Simulation summary

Compound & System & Theory & Remark & Nuclear quadrupole coupling constant C_Q of ⁶⁷Zn [MHz] & Electric-field-gradient (EFG) asymmetry η \\
\hline
amorphous InGaZnO4 of low density (5.24 g/cm³) & Zn atom (bonded to 4 O; 3.59 Å from the defect) at an O vacancy (charge 0; the missing O was bonded to 2 In and 1 Zn; nearest metals In at 1.6 Å, In at 1.7 Å, Zn at 2.2 Å, Ga at 3.2 Å and Zn at 3.3 Å) & r2SCAN & such values missed their lab check; a learned potential made the glass & 24.4 & 0.40 \\